crystal	space group	functional	result
monoclinic AsPSr3	C2/c, no. 15	DFT-HSE06	computed minimum direct energy gap 1.48 eV; computed band gap with SOC 1.48 eV
triclinic Ca5Mn5O24Sr3Ti3	P1, no. 1	r²SCAN+U	second-order elastic constant C11 333 GPa; second-order elastic constant C12 124 GPa; second-order elastic constant C13 121 GPa; second-order elastic constant C22 322 GPa; second-order elastic constant C23 117 GPa; second-order elastic constant C33 315 GPa